Crystal	Symmetry	Case	Method	Remark	Result
hydroxylated monoclinic ZrO2(-111), with 4.5 bridging OH per nm²	-	reaction O-Zr(OtBu)3* + H2O → O-Zr(OH)(OtBu)2* + tBuOH (co-reactant's ligand exchange; following O-H* + Zr(OtBu)4 → O-Zr(OtBu)3* + tBuOH; the grafted Zr is bonded to two O of the surface), 1.33 nm² cell	transition-state theory on r2SCAN+rVV10	this method missed its lab check on barriers; a higher saddle may lie on the way; the barrier may be largely the molecule's release from another site	log10(r/s⁻¹) per free site from the gas at 1 Torr and 300 °C 3.5; log10(r/s⁻¹) per free site from the gas at 1 Torr and 400 °C 3.2; log10(kf/s⁻¹) at 100 °C starting from the adsorbed pre-reaction complex -0.2; log10(kf/s⁻¹) at 200 °C starting from the adsorbed pre-reaction complex 2.5; log10(kf/s⁻¹) at 300 °C starting from the adsorbed pre-reaction complex 4.3; log10(kf/s⁻¹) at 400 °C starting from the adsorbed pre-reaction complex 5.6
clean Al(100) surface after uptake of 6.3 N atoms/nm²	-	removal of one surface atom as Al(g), surface area of 1.27 nm² per cell	r2SCAN+rVV10	not checked against measurements; a rebuilt layer, which a real surface needn't reach; an upper bound	ΔE_rem (minimum over sites found, any ligands supplied by the surface) 3.97 eV
reaction Ir(MeCp)* → Ir* + (MeCp)* on Ir(100)	-	-	harmonic transition-state theory on r2SCAN+rVV10//rev-vdW-DF2	the same calculation in rev-vdW-DF2 missed its lab check on barriers	log10 kf(200 °C) in s⁻¹ -3.0; log10 kf(300 °C) in s⁻¹ -0.4; log10 kf(400 °C) in s⁻¹ 1.4; 300 °C reverse rate constant per site at unit coverages, log10(k/s⁻¹) -0.4
niobium disilicide (NbSi2)	No. 180	substrate-free layer, 1.2 nm thick, parallel to the (10-10) plane, 17 atomic layers, symmetric Si termination, as-cut d12 = 0.66 Å to the subsurface Si layer	r2SCAN meta-GGA	-	density of states at the Fermi level 0.541 states/(eV atom)
4H-silicon carbide	-	Sc substitutional on Si, polytype 4H, defect charge -1, Si position with 4-fold C coordination at 1.88-1.89 Å	r2SCAN meta-GGA	such values missed their lab check; the frozen core may make Si's shifts 10 to 20% too large	initial-state Si 2p core-level shift (CLS) in binding energy vs. pristine bulk, mean over 9 atoms 3.1 Å from the defect centre -0.49 eV; initial-state ΔBE(Si 2p) vs. defect-free crystal (single atom at r = 3.2 Å from defect center) -0.45 eV
alpha-phase Al2O3 with a clean exposed (1-102) plane	-	ordered monolayer of the sulfonic acid C8H18O3S (R-SO3H → RSO3* + H*, R = octyl, H* on a surface anion), 2-molecule cell, 2.74 molecules/nm²	rev-vdW-DF2	this kind of calculation missed its lab check; such changes were mostly too negative	coating-induced vacuum level shift without band bending -0.26 eV
SiH3Cl* → SiH2Cl* + H* over RuSi(110) in the CsCl structure type, Ru/Si-terminated, carrying 2.1 TMM/nm²	-	0.97 nm² cell, tmm: trimethylenemethane	rev-vdW-DF2	this method missed its lab check on clean surfaces' barriers; it may split as it lands	intrinsic activation energy of the surface step, from the adsorbed reactant 0.30 eV
rutile tin dioxide	-	Ru substitutional on Sn, charge +1, spin 3/2, about D2h symmetry, nucleus: O with 3 Sn at 2.05 to 2.07 Å, 3.62 Å from the atom with the most spin, mean of 4 alike	HSE06 hybrid DFT	-	Fermi contact hyperfine coupling a_iso of ¹⁷O -0.14 MHz; anisotropic ¹⁷O hyperfine coupling constant b (A∥ = a + 2b) -0.23 MHz; ¹⁷O quadrupolar coupling constant CQ 6.75 MHz; η 0.09; Voronoi spin population of the atom 0.001 electrons; integrated p spin density inside the atomic PAW sphere 0.001 electrons
gaseous Ga(OEt)2	-	name: diethoxogallium	binary-encounter-Bethe (BEB) theory on G0W0 levels//ωB97X-D3(BJ)	not checked against measurements	total electron impact ionisation cross-section at 70 eV 18.4 Å²; total electron impact ionisation cross-section at 100 eV 18.2 Å²; total electron impact ionisation cross-section at 200 eV 15.0 Å²; total electron impact ionisation cross-section at 500 eV 9.20 Å²; total electron impact ionisation cross-section at 1000 eV 5.72 Å²
Ga vacancy (V_Ga) near the heterojunction of pseudomorphic Al0.25Ga0.75N with GaN(0001)	-	d = 1.0 Å into Al0.25Ga0.75N from interface 2, (000-1) N-face of GaN abutting Al0.25Ga0.75N, NN: 4 N	r2SCAN meta-GGA	one site in one model; one charge is only metastable; the defect moves or rebonds away from this site; a broken-symmetry spin state; the same calculation in HSE06 missed its lab check	trap energy ET − EV for the +2/+1 transition, with respect to the GaN valence band -0.36 eV
zinc-blende gallium phosphide	No. 216	Ru substitutional on Ga, charge -1, spin 1, about C3v symmetry, nucleus: Ga with 4 P at 2.37 to 2.38 Å, 3.73 Å from the atom with the most spin, mean of 3 alike	PBEsol on HSE06 geometries	the ground state is unsure	Voronoi spin population of the atom 0.004 electrons
monoclinic hafnia	No. 14	vacancy-W pair (Vac_Hf–W_Hf), charge -3, spin 1/2, about C1 symmetry, nucleus: Hf with 7 O at 1.92 to 2.32 Å, 3.98 Å from the atom with the most spin	HSE06 hybrid DFT	hardly checked against measurements for such a metal; the isotropic part lacks core polarization	smallest-magnitude principal value of the ¹⁷⁷Hf hyperfine tensor 4.28 MHz; ¹⁷⁷Hf A-tensor eigenvalue of intermediate magnitude 4.29 MHz; ¹⁷⁷Hf A-tensor eigenvalue of largest magnitude 5.33 MHz
bare GaN(10-10) surface	-	surface N atom (bonded to 3 Ga, and to Si of the adsorbate; level with the adsorbate-free surface's top heavy atom) beside reacted SiH4 (split into SiH3 (on N) and H (on Ga)), coverage = 1.01/nm2	HSE06 ΔSCF on r2SCAN+rVV10 geometries	its lab check passed, but had no case like this; other products may be lower	N 1s core ionization energy (relative to the vacuum level of the surface with no adsorbate, calibrated using one experimental peak) 402.42 eV; N 1s binding energy shift relative to the substrate peak 0.63 eV
N2O adsorbed on the Mo(110) surface precovered with 8.9 × 10^14 Cl atoms/cm²	-	in-plane cell area 1.12 nm²	optB88-vdW//rev-vdW-DF2	the same calculation in rev-vdW-DF2 missed its lab check on clean surfaces; the layer rearranges into a higher form than its reference, and a lower one may exist; an adsorbed state may be short-lived	E_ads (negative if bound) -0.98 eV
tungsten carbide (WC)	No. 187	randomly distributed substitutional Ta on W sites, concentration 6% on the tungsten sublattice, 2.9 per 100 sites overall	DFT (PBEsol)	-	crystal density 15.7 g/cm3; volume change relative to the perfect crystal with the same number of lattice sites (uncertainty at least 0.5 percentage points) 0.5 %
C at the coincidence-site interface formed by joining Cu(111) to W(110)	-	areal solute density 1/1.11 nm⁻², commensurate 10:8 surface cells, θ = 5.3°, ε(W) = -0.3%, -2.3%	DFT (PBEsol)	the same calculation in r2SCAN missed its lab check; an idealized interface, with no sites tried inside the W; the conductor would break within itself first	Δ(2γ_int) per solute atom in the Rice-Wang model, solute on the Cu fracture surface (negative = embrittling) 1.55 eV